First-principles data

Formula	Case	Theory	Smallest Zr-Ni spacing around the Zr solute [angstrom]	Smallest Zr-Al spacing around the Zr solute [angstrom]	Voronoi volume V_V of solute Zr [Å³]
Zr substituting for Al at the Σ5 (310)[001] symmetric tilt grain boundary in NiAl with the CsCl structure	most energetically favourable site, 1 impurity atom per 0.78 nm²	r²SCAN	2.52	2.94	14.7